RPBE run on Σ3 (552)/(112)[1-10] asymmetric tilt grain boundary in CsCl-type RuAl (remark: not checked against measurements) finished: W_sep (work of separation) = 3.34 J/m^2
one-shot HSE06 on r²SCAN+rVV10 orbitals and geometries run on freestanding (100)-oriented monoclinic ZrO2 (P21/c) thin film with a thickness of 6 cation layers, 1 NH3(ads) per side per cell, cell area 28 Å² (remark: not checked against measurements) finished: E_surf (mean of both faces, relative to the crystal and free NH3 at 0 K) = 0.87 J/m^2, E_form from bulk monoclinic P21/c and free molecular NH3 at 0 K = 249.5 meV per cation, E_ads per NH3 on the clean slab (negative if exothermic) = -1.315 eV
rev-vdW-DF2 run on cyclo[CH2CH2CH2CHCHCH]/Al3Ti(110) adsorption system (Al-terminated surface) (remark: this method missed its lab check) finished: formation energy (reference species: CH4(g), H2(g)) = 4.95 eV
r²SCAN+rVV10 run on initially bare GaAs(110) surface at HF coverage of 4.4 nm⁻², removal of one surface atom as GaF(g), surface unit cell of 1.35 nm² (remark: not checked against measurements; an upper bound) finished: energy required for removal at the least strongly held site found, any ligands being taken from the surface = 4.03 eV
DD-PBE0 on HSE06 geometries run on monoclinic Ga2O3, point defect C_O, charge +1, spin 1/2, on the O site with 3 Ga at a mean 1.87 Å, about Cs symmetry, nucleus: Ga with 3 O at 1.83 to 1.91 Å and 1 C at 1.97 Å, 1.97 Å from the atom with the most spin, mean of 2 alike (remark: this charge is never the stable one; the isotropic part lacks core polarization) finished: Fermi contact term for ⁶⁹Ga = -10.1 MHz, anisotropic part (A∥ − a_iso)/2 of the ⁶⁹Ga hyperfine interaction = 10.6 MHz
PBEsol on HSE06 geometries run on diamond cubic Si (Fd-3m), C on Si's site next to Zn on Si's site, charge -1, spin 1/2, about Cs symmetry, nucleus: C with 3 Si at 1.93 to 1.94 Å and 1 Zn at 2.12 Å, part of the defect, 3.99 Å from the atom with the most spin finished: isotropic HFCC for ¹³C = -1.52 MHz, ¹³C anisotropic hyperfine parameter b (A∥ = a + 2b) = 1.20 MHz, net unpaired spin inside the atomic Voronoi polyhedron = 0.009 electrons
HSE06 ΔSCF on r²SCAN+rVV10 geometries run on non-crystalline InGaZnO4 carrying 6.9 OH per nm² of surface, F atom (bonded to Ga of the surface; accepting an H bond from O) of reacted F2 (split into F (on Ga and Zn) and F (on Ga)), surface concentration Γ = 0.86 nm⁻² (remark: not checked against measurements; one small patch, and a learned potential made the glass; the surface is metastable, as it has a lower form; other products may be lower) finished: F 1s core-electron binding energy shift (ΔCEBE) relative to F bound to F in an isolated F2 molecule = -7.92 eV
RPBE//rev-vdW-DF2 run on MoO2I2* → MoO2I* + I* on Mo(110) precovered with 10.7 O/nm², 1.12 nm² surface supercell (remark: the layer rearranges into a higher form than its reference, and a lower one may exist; the layer has a lower arrangement that the search missed; the barrier may be far too high, as the path may not begin at the reactant's lowest pose; no saddle was found on the path) finished: energy of the highest point on the proposed reaction path with respect to the isolated adsorbed products = 0.92 eV
r²SCAN+rVV10 run on PbTiO3(001) thin-film capacitor (polar tetragonal P4mm phase) with TiN(001) electrodes at zero bias (short circuit), 16 cation planes thick, ending in TiO2 below and PbO above, rock-salt TiN strained to fit the film, abrupt single-domain model, polarized away from the top interface (remark: not checked against measurements; the electrode is strained by up to 8.1%) finished: through-thickness strain in the middle of the film relative to bulk strained to the same in-plane lattice = -1.2 %
transition-state theory on optB88-vdW//r²SCAN+rVV10 run on clean C54-TiSi2(001) surface, reaction Hf(OtBu)4 → C16H35HfO4* + H* (by C-H scission; Hf(OtBu)4 = tetrakis(tert-butoxo)hafnium), 10 Pa gas pressure, 1.57 nm² cell (remark: r2SCAN+rVV10 missed its lab check on sticking probabilities; assumes that the H is carried off; the slab has a lower form; with estimated vibrations) finished: log10(r_net / s⁻¹) per site at 150 °C, competing reactions neglected = 3.2, log10(r_net / s⁻¹) per site at 250 °C, competing reactions neglected = 4.0, log10(r_net / s⁻¹) per site at 350 °C, competing reactions neglected = 4.0, log10(r_net / s⁻¹) per site at 450 °C, competing reactions neglected = 4.0
r²SCAN+rVV10 run on O2_Se substitutional complex in monolayer 1T-PtSe2 without substrate (remark: depends on the cell's size; not checked against measurements) finished: neutral defect formation energy referenced to O2 gas and solid Se = -0.38 eV
GGA-PBEsol run on polar o-HfO2 with 6.25% of the cations replaced by Ce, in-plane lattice fixed to the polar phase's (111) plane at -2% biaxial strain, most stable orientation of this phase, one Hf30Ce2O64 special quasirandom structure (remark: not checked against measurements) finished: shortest pseudocubic lattice parameter = 5.022 Å, intermediate pseudo-cubic cell parameter = 5.040 Å, long-axis lattice parameter of the pseudocubic cell = 5.197 Å
scalar-relativistic Hartree-Fock run on isolated neutral Ca–Au atom pair, most stable electronic state found, E = 0 for the dissociated atoms (remark: not checked against measurements) finished: interatomic potential energy U(r) at r = 0.7 Å = 701.0 eV, interatomic potential energy U(r) at r = 0.8 Å = 415.0 eV, interatomic potential energy U(r) at r = 0.9 Å = 254.1 eV, interatomic potential energy U(r) at r = 1 Å = 160.9 eV, interatomic potential energy U(r) at r = 1.1 Å = 104.4 eV, interatomic potential energy U(r) at r = 1.2 Å = 68.79 eV
LAK on r²SCAN geometries run on amorphous oxide of In and Zn in the atomic ratio 1:1, In atom (bonded to 5 O; 3.94 Å from the defect) at an O vacancy (charge 0; the missing O was bonded to 1 In and 3 Zn; nearest metals Zn at 1.4 Å, Zn at 1.8 Å, Zn at 1.9 Å, In at 2.3 Å and Zn at 3.0 Å) (remark: such values missed their lab check, which had only other elements; a learned potential made the glass) finished: ¹¹⁵In NMR quadrupolar coupling parameter C_Q = 148 MHz
GGA-PBEsol run on polar o-HfO2 with 50% of the cations replaced by Zr, fully relaxed, one Hf16Zr16O64 special quasirandom structure (SQS), single-domain, x_1 along the long axis and x_3 along P, with P referenced to fluorite (remark: not checked against measurements) finished: e33 piezoelectric coefficient = -1.44 C m⁻², e31 piezoelectric coefficient = -1.54 C m⁻², e32 piezoelectric coefficient = -1.58 C m⁻², e15 piezoelectric coefficient = -0.24 C m⁻², e24 piezoelectric coefficient = 0.73 C m⁻²
harmonic transition-state theory on rev-vdW-DF2 run on *SiHF → *SiF + *H on t-WSi2(112) (tetragonal phase, Si-terminated) (remark: this method missed its lab check on barriers; the surface itself rearranges; the barrier may be too low, as DFT didn't follow the whole path) finished: log10 of the forward rate constant in s⁻¹ at 200 °C = 6.3, log10 of the forward rate constant in s⁻¹ at 300 °C = 7.4, log10 of the forward rate constant in s⁻¹ at 400 °C = 8.2, log10 of the backward rate constant in site⁻¹ s⁻¹ at 300 °C and unit coverages = 6.4
rev-vdW-DF2 run on reaction Ir(acac)* → Ir* + acac* on Si-terminated IrSi(011) (axes b < a < c), acac: acetylacetonate (remark: this method missed its lab check; the barrier may be too low, as DFT didn't follow the whole path) finished: barrier height from the adsorbed reactant to the transition state = 0.82 eV
RPBE//rev-vdW-DF2 run on reaction Ta(CH3)Cl4* + H* → TaCl4* + CH4* on Al-terminated Al3Ta(110) (remark: this method puts whole depositions too far uphill; the program warned about an electronic state) finished: energy change of the surface reaction, each species adsorbed on its own = -1.55 eV
r²SCAN+rVV10 run on freestanding HfO2 membrane with (110) faces and 6 cation layers, derived from the tetragonal P42/nmc polymorph, indexed with a = 3.6 Å, b = 3.6 Å, c = 5.2 Å, no adsorbates, symmetry imposed (remark: not checked against measurements; keeps its phase only while its symmetry is held; the k-mesh can miss a band edge) finished: EA (bulk band edge, mean of both faces) = 3.13 eV
CCSD(T)//PBE0-D3(BJ) run on gas-phase reaction Ta(NEt)(OiPr)3 → Ta(NEt)H(OiPr)2 + Me2CO (remark: not checked against measurements; the saddle lies below the separated products) finished: ΔH‡_298K for a single step = 191.7 kJ/mol
PBE0-D3(BJ)/SMD//B3LYP-D4 run on hydrolytic Ge–N bond cleavage with H3O⁺ in acidic aqueous solution (oxidised germanium nitride surface modelled as a Ge(OH)3-NH2 cluster), plus 3 explicit H2O, etchant conc. 1 M, proceeding associatively (remark: this method missed its lab check; in ωB97M-V/SMD it lies below a neighboring minimum, so is no barrier from that side) finished: G_rel of the 2nd TS (H transfer, 25 °C, reference: reactants at infinite separation) = -15.7 kJ/mol
optB88-vdW//r²SCAN+rVV10 run on amorphous Si3N4, surface groups: 4.3 NH2/nm² + 4.3 NH/nm², reaction N-[C6H12BO2]* + MoO2Cl2 → N-MoOCl2(O[C6H12BO2])* at a full inhibitor layer of pinacolborane (bound by HBpin + H* → BC6H12O2* + H2; 1.7 per nm²), less one molecule per cell,, 1.16 nm² surface unit cell (remark: not checked against measurements; its edge-sharing tetrahedra may be unusually reactive; one patch of a glass that a learned potential made; the slab has a lower form) finished: ETS relative to the separated reactants = 0.69 eV, activation energy Ea referenced to the adsorbed state = 2.19 eV, ΔEr for forming the adsorbed products from the non-interacting reactants = -1.18 eV
scalar-relativistic r²SCAN run on an isolated pair of neutral Li and Sc atoms, lowest electronic state found, spin-unrestricted finished: spin-squared expectation value ⟨S²⟩ at 2.2 Å = 2.26, spin-squared expectation value ⟨S²⟩ at 2.4 Å = 2.27
r²SCAN run on IrAl (Pm-3m, no. 221), point defect N_i, alternative low-energy interstitial position, N with 4 Al and 2 Ir neighbours, 1.50 Å from the nearest Ir site of the perfect lattice (remark: the real crystal is probably full of vacancies, unlike this ideal one; rough, from a coarse k-mesh) finished: relaxation volume = 10.4 Å3